Simulation summary

Compound, Symmetry, System, Method, Remark, Result, expt.
GeBi2Te4, I-4m2, -, DFT-r2SCAN, -, lattice constant a 6.204 Å; lattice constant c 12.22 Å; density 7.068 g/cm³; mean distance to the nearest neighbour 3.045 Å, "GeBi2Te4 (trigonal, R-3m): density 7.512 g/cm³ (calculated from X-ray cell)"
TaCr4Al3, P4/mmm, -, PET-OMat-S (machine-learned potential), -, shear modulus (Hill average) 78.37 GPa; Young's modulus (Hill average) 197.7 GPa; elastic constant C11 221.0 GPa; elastic constant C12 121.0 GPa; elastic constant C13 86.33 GPa; elastic constant C33 214.7 GPa, -
TiSi2O6, #5, +3.6% uniaxial strain parallel to [010], DFT-r2SCAN, -, volume 15 Å³/atom, -
cubic double perovskite Sr2AlTaO6, -, "+1.5% (110) biaxial strain, out-of-plane dimension fixed", DFT-r2SCAN, doubtful, hole mass (harmonic mean over directions) 1.166 m_e, -